First-principles data

amorphous SiO2 surface with an OH density of 4.1 nm⁻², tricarbonyl(1,3-cyclohexadiene)ruthenium adsorbed on a full inhibitor layer of butylphosphonic acid (bound by BuPO3H2 + OH* → PC4H10O3* + H2O; 3.4 per nm²), 1.45 nm² cell; rev-vdW-DF2//r²SCAN+rVV10 (remark: not checked against measurements; one patch of a glass that a learned potential made; the slab has a lower form); non-dissociative adsorption energy (negative if bound) -0.68 eV